Computed values

r2SCAN+rVV10 predicts that a surface Ru atom (bonded to 6 Al and 4 Ru, and to N of the adsorbate; 0.2 Å above the adsorbate-free surface's top heavy atom) beside intact adsorbed N2O on clean RuAl(110) surface (θ = 1.00 nm⁻²) (remark: at best metastable, as a reacted form is lower) has a min. Ru-Al bond distance of 2.61 Å, a largest bond length d(Ru–Al) of 2.77 Å, a shortest Ru-Ru bond distance of 2.92 Å, a longest Ru-Ru bond distance of 3.11 Å and a d(Ru–N_ads) of 1.88 Å.